Computed values

monoclinic zirconia (space group P2$_1$/c), N-for-O substitution complexed with a N-for-O substitution, charge -1, spin 1/2, on the O site with 4 Zr at a mean 2.21 Å and the O site with 4 Zr at a mean 2.21 Å, about Ci symmetry, nucleus: O with 3 Zr at 2.05 to 2.17 Å, 3.01 Å from the atom with the most spin, mean of 2 alike; PBEsol on HSE06 geometries (remark: this charge is never the stable one); isotropic ¹⁷O HFCC -1.28 MHz; axial component of the ¹⁷O hyperfine tensor, (A∥ − A$_{iso}$)/2 -2.18 MHz; ¹⁷O quadrupole coupling constant -0.51 MHz; net spin within the atom's Voronoi cell 0.015 electrons
HfZrO$_4$ (HZO) (space group Pc), La-for-Hf substitution complexed with a Ti-for-Hf substitution, polar orthorhombic phase, Hf and Zr in alternate (001) planes, charge 0, spin 1/2, about C1 symmetry, nucleus: O with 1 Ti at 1.86 Å, 1 Zr at 2.24 Å and 1 La at 2.60 Å, 2.23 Å from the atom with the most spin; DD-PBE0 on HSE06 geometries (remark: a lower, rearranged state exists); isotropic ¹⁷O HFCC -44.8 MHz; axial component of the ¹⁷O hyperfine tensor, (A∥ − A$_{iso}$)/2 -56.8 MHz; ¹⁷O quadrupole coupling constant -5.20 MHz; net spin within the atom's Voronoi cell 0.357 electrons
alpha-alumina (space group R$\bar{3}$c), Ge-for-Al substitution complexed with a Ge-for-Al substitution, charge +1, spin 1/2, about C3 symmetry, nucleus: O with 4 Al at 1.85 to 1.97 Å, 4.19 Å from the atom with the most spin, mean of 3 alike; HSE06 hybrid DFT (remark: this charge is never the stable one); isotropic ¹⁷O HFCC -4.12 MHz; axial component of the ¹⁷O hyperfine tensor, (A∥ − A$_{iso}$)/2 -0.59 MHz; ¹⁷O quadrupole coupling constant 2.24 MHz; EFG asymmetry (V$_{xx}$ − V$_{yy}$)/V$_{zz}$ 0.28; net spin within the atom's Voronoi cell 0.003 electrons; p-orbital spin population in the atom's PAW sphere 0.002 electrons
HfO2 (space group Pca21), Al on Hf's site next to N on O's site, charge -1, spin 1/2, on the O site with 3 Hf at a mean 2.10 Å, about C1 symmetry, nucleus: O with 3 Hf at 2.02 to 2.10 Å, 2.9 Å from the atom with the most spin; HSE06 hybrid DFT (remark: the electron may be partly the host's own); isotropic ¹⁷O HFCC -7.25 MHz; axial component of the ¹⁷O hyperfine tensor, (A∥ − A$_{iso}$)/2 -2.72 MHz; net spin within the atom's Voronoi cell 0.016 electrons; PAW-sphere s spin population of the atom 0.001 electrons; p-orbital spin population in the atom's PAW sphere 0.012 electrons